Calculated properties

formula	system	theory	remark	l = 0 component of the spin population in the atom's PAW augmentation sphere [electrons]	on-site p spin magnetisation within the PAW radius [electrons]	atomic d spin population ρ_d within the PAW radius [electrons]
amorphous-phase InGaZnO4	In atom (neighbours O at 2.10, 2.12, 2.15, 2.23, 2.30 and 2.32 Å; nearest metal In at 2.96 Å; 5.15 Å from the defect) at an O vacancy (charge +1; the missing O was bonded to 1 In, 1 Ga and 2 Zn; nearest metals Ga at 1.9 Å, Zn at 2.2 Å, Zn at 2.3 Å, In at 2.4 Å and Zn at 3.3 Å)	r2SCAN	a learned potential made the glass; it may ionize in a larger cell; this form is never the stable one in HSE06	0.004	0.002	0.001